| Crystal | Symmetry | Case | Functional | Remark | Calculated electronic band gap [eV] | experimental value |
|---|---|---|---|---|---|---|
| Ga2CrTeO8 | Cmmm | - | PBEsol | - | 0.00 | - |
| Cu2Cd2PSb | R3m, #160 | - | LDA | - | 0.00 | - |
| Zr3TaC2N2 | R-3m | +1% biaxial strain in the (0001) plane | r²SCAN | - | 0.00 | - |
| Pt4Ag3Sn | I4/mmm, #139 | +2.4% (110) biaxial strain | HSE06 | - | 0.00 | - |
| GaBi5 | C2/c, #15 | 6 GPa | HSE06+D3(BJ) | - | 0.00 | - |
| Mg2SnSiN4 | I-42m | at 4.5 GPa | HSE06 | - | 2.92 | - |
| scrutinyite (PbO2) | - | uniaxially strained by -0.8% along [100] | HSE12 | - | 0.46 | unstrained PbO2 (β, P42/mnm): optical gap = 1.7 eV |
| CuV3O8 | C2/m, #12 | -0.5% (010) biaxial strain | r²SCAN | doubtful: the gap is so narrow that the bands may be crossed or inverted | 0.09 | - |